Within r²SCAN, an O atom (bonded to 3 In and 1 Zn; 3.96 Å from the defect) at interstitial H (charge +1; as a hydroxyl; nearest metals In at 2.6 Å, Zn at 2.6 Å, Ga at 2.7 Å, In at 2.8 Å and Zn at 2.8 Å) in low-density non-crystalline InGaZnO₄ (mass density 5.24 g/cm³) (remark: not checked against measurements; a learned potential made the glass; without the cell's charged background, about 0.2 eV higher per unit of positive charge; with the core hole its sign may differ) is found to have an initial-state O 1s core-level binding energy shift relative to the O average in the defect-free film of -0.26 eV and a defect-induced initial-state shift in the O 1s binding energy of the same atom of 0.04 eV.
An O atom (bonded to 1 In, 1 Ga and 1 Zn; 3.22 Å from the defect) at an O vacancy (charge 0; the missing O was bonded to 3 Ga; nearest metals Ga at 1.6 Å, Ga at 1.7 Å, Ga at 2.4 Å, Ga at 2.8 Å and Ga at 3.2 Å) in a-In–Ga–Zn–O with cation ratio In:Ga:Zn = 1:4:1 was studied in r²SCAN (remark: not checked against measurements; a learned potential made the glass; with the core hole its sign may differ), where its initial-state O 1s core-level binding energy shift relative to the O average in the defect-free film equals -0.27 eV and its defect-induced initial-state shift in the O 1s binding energy of the same atom equals 0.04 eV.
An O atom (bonded to 4 Zn; 2.72 Å from the defect) at an O vacancy (charge 0; the missing O was bonded to 1 In and 3 Zn; nearest metals Zn at 1.6 Å, Zn at 1.8 Å, In at 1.9 Å, Zn at 3.1 Å and Zn at 3.2 Å) in amorphous indium zinc oxide with an atomic In:Zn ratio of 1:3 was studied in r²SCAN (remark: not checked against measurements; a learned potential made the glass; it may ionize in a larger cell; with the core hole its sign may differ), where its initial-state O 1s core-level binding energy shift relative to the O average in the defect-free film equals 0.03 eV and its defect-induced initial-state shift in the O 1s binding energy of the same atom equals 0.16 eV.
Within r²SCAN, an O atom (bonded to 2 Ga; to 1 In and 2 Ga without the defect; 3.54 Å from the defect) at an O vacancy (charge 0; the missing O was bonded to 2 In and 2 Zn; nearest metals Zn at 1.7 Å, In at 2.2 Å, In at 2.6 Å, Zn at 3.0 Å and Ga at 3.1 Å) in amorphous In-Ga-Zn oxide (In:Ga:Zn = 1:1:2) (remark: not checked against measurements; a learned potential made the glass; with the core hole its sign may differ) is found to have an initial-state O 1s core-level binding energy shift relative to the O average in the defect-free film of -0.33 eV and a defect-induced initial-state shift in the O 1s binding energy of the same atom of -0.26 eV.
Within r²SCAN, an O atom (bonded to 3 In and 1 Zn; 2.98 Å from the defect) at interstitial H (charge -1; as H on metal; nearest metals Zn at 1.7 Å, In at 2.0 Å, In at 3.0 Å, Zn at 3.1 Å and In at 3.5 Å) in a-In–Ga–Zn–O with cation ratio In:Ga:Zn = 5:1:3 (remark: not checked against measurements; a learned potential made the glass; usually not the lowest form at this charge; without the cell's charged background, about 0.2 eV higher per unit of positive charge; with the core hole its sign may differ) is found to have an initial-state O 1s core-level binding energy shift relative to the O average in the defect-free film of -0.24 eV and a defect-induced initial-state shift in the O 1s binding energy of the same atom of -0.09 eV.
Within r²SCAN, an O atom (neighbours Ga at 1.82 Å (which has 4 O), Zn at 1.97 Å (3 O), Zn at 1.98 Å (4 O); 2.76 Å from the defect) at interstitial H (charge -1; as H on metal; nearest metals Zn at 1.7 Å, Zn at 1.9 Å, Ga at 2.4 Å, Ga at 3.2 Å and Zn at 3.3 Å) in amorphous Ga-Zn oxide (Ga:Zn = 1:1) (remark: not checked against measurements; a learned potential made the glass; usually not the lowest form at this charge; without the cell's charged background, about 0.2 eV higher per unit of positive charge; with the core hole its sign may differ) is found to have an initial-state O 1s core-level binding energy shift relative to the O average in the defect-free film of -0.49 eV and a defect-induced initial-state shift in the O 1s binding energy of the same atom of -0.33 eV.
Within r²SCAN, an O atom (bonded to 2 In and 1 Ga; 3.97 Å from the defect) at interstitial H (charge +1; as a hydroxyl; nearest metals Ga at 2.4 Å, In at 2.5 Å, Zn at 2.8 Å, Ga at 2.9 Å and In at 3.4 Å) in a-In–Ga–Zn–O with cation ratio In:Ga:Zn = 2:2:1 (remark: not checked against measurements; a learned potential made the glass; without the cell's charged background, about 0.2 eV higher per unit of positive charge; with the core hole its sign may differ) is found to have an initial-state O 1s core-level binding energy shift relative to the O average in the defect-free film of 0.25 eV and a defect-induced initial-state shift in the O 1s binding energy of the same atom of -0.01 eV.
Within r²SCAN, an O atom (bonded to 2 In, 1 Ga and 1 Zn; 2.66 Å from the defect) at interstitial H (charge -1; as H on metal; nearest metals Ga at 1.7 Å, Ga at 1.8 Å, In at 2.7 Å, Zn at 3.0 Å and Ga at 3.3 Å) in a-In–Ga–Zn–O with cation ratio In:Ga:Zn = 2:1:2 (remark: not checked against measurements; a learned potential made the glass; usually not the lowest form at this charge; without the cell's charged background, about 0.2 eV higher per unit of positive charge; with the core hole its sign may differ) is found to have an initial-state O 1s core-level binding energy shift relative to the O average in the defect-free film of -0.19 eV and a defect-induced initial-state shift in the O 1s binding energy of the same atom of -0.03 eV.